At the RPBE level, niobium trialuminide (NbAl3) (#139) (D0₂₂ structure, equibiaxial tensile loading of the (100) plane, plane normal stress-free) (remark: past the first instability in r2SCAN) shows an in-plane Cauchy stress (σ1 + σ2)/2 under 10% biaxial strain of 15.0 GPa, an in-plane Cauchy stress (σ1 + σ2)/2 under 11% biaxial strain of 15.1 GPa, an in-plane Cauchy stress (σ1 + σ2)/2 under 11.5% biaxial strain of 14.9 GPa and an in-plane Cauchy stress (σ1 + σ2)/2 under 12% biaxial strain of 14.4 GPa.